Computed values

Formula	Space group	System	experimental value	Theory	Remark	Result
Ge2SeTe	P21/m	sheet, 1 layer	-	rev-vdW-DF2	-	CBM depth below vacuum 3.85 eV
NiPdSi$_{4}$(11-20) surface	R-3m, #166	7.9 Å thick film	-	MACE-MPA-0 (machine-learned potential)	-	specific surface energy 1.07 J/m^2
MgAg6Zn	P4/mmm	Al substituting for Mg, 1 in 4	-	DFT-r2SCAN	-	unit-cell parameter a 4.086 Å; unit-cell edge length c 8.074 Å; average distance from the dopant site to its 12 nearest neighbors 2.872 Å; relative change in volume per atom -0.658 %
Zr$_{2}$SnHfO$_{8}$	-	2D slab	-	optB88-vdW	-	formation energy from the elements -2.92 eV atom⁻¹
merenskyite (PdTe$_{2}$)	-	(11-20)-oriented surface, 6.1 Å thick film	-	DFT-PBEsol	-	density of electronic states g(E) within roughly 0.2 eV on either side of the Fermi level 0.383 states/eV per atom
ZrHfSi$_{2}$O$_{8}$	I-4m2, #119	aluminum dopant on a silicon site (site 1 of 2), substitution level 1/6	-	DFT-PBEsol	doubtful	total magnetic moment per cell 0.482 Bohr magnetons; highest spin magnetic moment among all atomic sites 0.043 Bohr magnetons
WTa	-	slab cut parallel to the (100) plane, thickness of about 10 Å, with substitution of the outermost Ta by Nb	-	DFT-PBEsol	-	density of electronic states g(E) within roughly 0.2 eV on either side of the Fermi level 1.300 states/eV per atom
SnHfS$_{2}$Se$_{2}$	Pm, #6	2D slab, 1 monolayer	-	optB88-vdW	-	cleaving energy 0.37 J/m^2
Al$_{5}$Ni	P2/m, #10	-	-	DFT-PBEsol	-	formation energy from the elements -0.15 eV atom⁻¹
GaAlSb2	P3m1	(11-20) surface, 8.7 Å film	-	DFT-PBEsol	-	CBM depth below vacuum 4.01 eV
Sc$_{4}$YN$_{5}$	R-3m, #166	oxygen dopant on a nitrogen site (site 2 of 3), substitution level 1/15	-	DFT-PBEsol	doubtful: it includes the strain energy of another functional's geometry	substitutional energy -2.95 eV
LaRhSn	P-62m	-	-	DFT-r2SCAN	-	density of electronic states g(E) within roughly 0.4 eV on either side of the Fermi level 0.566 states/eV per atom
Ta$_{2}$AsP(100) surface	Imm2, #44	10.1 Å thick film	-	optB86b-vdW	-	computed electronic band gap 0.00 eV
4H-SnS$_{2}$	P6$_{3}$mc, #186	2D slab, N = 3 layers	SnS2 (P-3m1): electron affinity = 4.24 eV	HSEsol	-	CBM depth below vacuum 5.20 eV
Al$_{5}$As$_{4}$Sb	R3m, #160	-	-	DFT-HSE06	-	computed electronic band gap 1.24 eV
HfC	P63/mmc	Al substituting for Hf, 1 in 16	-	DFT-PBE	-	density of electronic states g(E) within roughly 0.4 eV on either side of the Fermi level 0.130 states/eV per atom
SnGe3	P3m1	(11-20) surface, 10.4 Å film, hydrogen-capped	-	DFT-PBE	-	computed min. direct gap 0.830 eV
SnSi$_{2}$CGe$_{2}$	Imm2, #44	-	-	DFT-PBE	-	density of electronic states g(E) within roughly 0.2 eV on either side of the Fermi level 0.222 states/eV per atom
Al3InP4	P-43m	-	-	DFT-PBEsol	-	volume 21.6 A^3/atom
WNb$_{3}$Hf$_{2}$N$_{6}$	P3m1, #156	zirconium dopant on a tungsten site, substitution level 1/4	-	DFT-PBE	-	density of electronic states g(E) within roughly 0.4 eV on either side of the Fermi level 0.299 states/eV per atom
CuZrSi$_{2}$	P4/nmm, #129	gallium dopant on a silicon site (8-fold site), substitution level 1/16	-	DFT-PBEsol	-	substitutional energy 0.50 eV
Al$_{2}$InN$_{3}$(11-20) surface	P3m1, #156	8.1 Å thick film	-	DFT (LDA)	-	ionization energy 5.37 eV
Sn$_{2}$Hf$_{2}$S$_{3}$Se$_{5}$	Pm, #6	-	-	r²SCAN+D3(BJ)	-	mean separation ⟨d⟩ between selenium and its 3 closest neighbors 2.687 Å
WMo2	Fmmm	(010) surface, 6.7 Å film	-	DFT-PBE	-	specific surface energy 3.01 J/m^2
MnP-type NiSi	Pnma	(001) surface, 13.8 Å film	-	DFT-PBE	-	density of electronic states g(E) within roughly 0.2 eV on either side of the Fermi level 0.403 states/eV per atom
AlSb(110) surface	F-43m, #216	8.7 Å thick film	ionisation energy = 5.22 eV (single crystal, (110) face, 2e+17 carriers per cm³, 300 K, p-type, photoemission threshold)	DFT-PBE	-	ionization energy 4.86 eV
GaAlO$_{3}$	R3c, #161	-	-	DFT (LDA)	-	effective mass of electrons 0.35 m_0
Al3GaAs4	P-43m	-	-	DFT-PBEsol	-	volume 22.9 A^3/atom
clinopyroxene MgGeO3	C2/c	-	MgGeO3 (phase not stated): formation enthalpy = -1208.3 kJ/mol (298 K)	DFT-PBEsol	-	formation energy from the elements -2.19 eV atom⁻¹
Al$_{4}$GaP$_{5}$(11-20) surface	R3m, #160	5.8 Å thick film	-	PBEsol+D3	-	CBM depth below vacuum 5.10 eV
CdHg2Zn2Te5	Imm2	-	-	DFT-r2SCAN	-	volume 32.5 A^3/atom
CoNiSi4	C2/m	(100) surface, 18.5 Å film	-	DFT-PBE	doubtful: it includes the strain energy of another functional's geometry	specific surface energy 1.26 J/m^2